DFT results

the gas-phase dissociative ionization e⁻ + Rh(allyl)(CO)3 → Rh(CO)3 + allyl⁺ + 2 e⁻; ωB97M-V//ωB97X-D3(BJ) (remark: not checked against measurements); thermochemical onset at 0 K: 10.32 eV
gas-phase dissociative electron attachment e⁻ + Ti(MeCp)Cl3 → Ti(MeCp)Cl2⁻ + Cl; r²SCAN-D4//ωB97X-D3(BJ) (remark: not checked against measurements); thermochemical onset at 0 K: 2.58 eV
AlCl3⁻ + PH3⁺ ion-pair channel of gas-phase AlCl3(PH3) under electron impact; r²SCAN-D4//ωB97X-D3(BJ) (remark: not checked against measurements); thermochemical onset at 0 K: 9.02 eV
gas-phase dissociative ionization e⁻ + MoO2Cl2(OMe2) → MoO2Cl(OMe2) + Cl⁺ + 2 e⁻; ωB97M-V//ωB97X-D3(BJ) (remark: not checked against measurements); thermochemical onset at 0 K: 16.36 eV